ScPd on diamond(001) by r2SCAN => interfacial energy per unit area (γ$_{int}$) 2.78 J/m^2
MgPd/3C-SiC(110) stack by r2SCAN => interfacial energy per unit area (γ$_{int}$) 1.95 J/m^2
W/ZnO(0001) stack by r2SCAN => interfacial energy per unit area (γ$_{int}$) -0.07 J/m^2
Ni$_{3}$B/6H-SiC(0001) stack by r2SCAN => interfacial energy per unit area (γ$_{int}$) 1.33 J/m^2
ErGa$_{2}$/Ga$_{2}$AsSb(110) stack by r2SCAN => interfacial energy per unit area (γ$_{int}$) 0.59 J/m^2
Sc$_{5}$Si$_{3}$/Si(111) stack, with N segregated at the interface by r2SCAN => interfacial energy per unit area (γ$_{int}$) -0.57 J/m^2
Ru/Cd$_{2}$SeTe(001) stack by r2SCAN => interfacial energy per unit area (γ$_{int}$) 1.42 J/m^2
V$_{3}$Si/CdSe(0001) stack by r2SCAN => interfacial energy per unit area (γ$_{int}$) 0.70 J/m^2
YGa$_{2}$/O-terminated diamond(110) stack by r2SCAN => interfacial energy per unit area (γ$_{int}$) -2.56 J/m^2
Eu on O-terminated diamond(001) by r2SCAN => interfacial energy per unit area (γ$_{int}$) -4.99 J/m^2
MoSi2 on GaN(0001) by r2SCAN => interfacial energy per unit area (γ$_{int}$) 1.93 J/m^2
WSi2 on CdS(0001) by r2SCAN => interfacial energy per unit area (γ$_{int}$) 1.64 J/m^2